Calculations on ordered Ge0.125Si0.875 (R3m) with DFT (LDA) yield a calculated widest band gap in the vicinity of the Fermi level of 0.518 eV and a calculated energy gap between occupied and unoccupied states of 0.518 eV.